Simulation summary

crystal, symmetry, case, theory, result
hexagonal La3AlCrS7, "P6_3, #173", -, "an independent-particle absorption spectrum (r²SCAN, shifted to HSE06's gap)", calculated energy of the absorption threshold above the fundamental gap 0.02 eV; Δn at 589 nm 1.679; RI at 589 nm 2.18
monoclinic LaBiTc2O10, "Pc, #7", "gap: HSE06, wavelength: 589, thickness: 500", "an independent-particle absorption spectrum (r²SCAN, shifted to HSE06's gap)", calculated energy of the absorption threshold above the fundamental gap 0.05 eV; RI at 589 nm 2.25; Δn at 589 nm 0.029
monoclinic Sn23O44, "P2/m, #10", "gap: G0W0, wavelength: 589, thickness: 500", "an independent-particle absorption spectrum (r²SCAN, shifted to G0W0's gap)", calculated energy of the absorption threshold above the fundamental gap 1.91 eV; RI at 589 nm 1.95; Δn at 589 nm 0.134